First-principles data

PBEsol run on Ba2BiNbO6 (Pmm2) (remark: doubtful) finished: directional harmonic mean hole mass ⟨1/m_h*⟩⁻¹ = 0.994 mₑ
PBEsol run on NiPdPt2Si4 (Pm), -1% equibiaxial strain in (100) finished: DOS within ~0.2 eV of E_F = 0.267 states/eV per atom, energy relative to the unstrained structure = 2.552 meV atom⁻¹, average in-plane normal stress (+ tensile, − compressive) = -2.893 GPa
SevenNet-l3i5 (machine-learned potential) run on Mo finished: arithmetic mean of the Voigt and Reuss shear moduli = 32.82 GPa, Hill Young's modulus E_H = 94.64 GPa, elastic constant C11 = 376.2 GPa, elastic constant C12 = 219.3 GPa, elastic constant C44 = 16.63 GPa, polycrystalline Poisson's ratio ν (Hill average) = 0.442 [observed: shear modulus 125 GPa (bcc, polycrystal), Young's modulus 320 GPa (fiber), C11 465 GPa (bcc, single crystal), C12 176 GPa (bcc, single crystal, 298 K), C44 110 GPa (single crystal, 293 K, ultrasonic), Poisson's ratio 0.3 (bcc, polycrystal, from sound speeds)]
PBE+D3 run on LiH2OCl (Cmcm), (100) plane strained biaxially by +1.5%, remaining dimensions unchanged finished: m_e* = 0.48 mₑ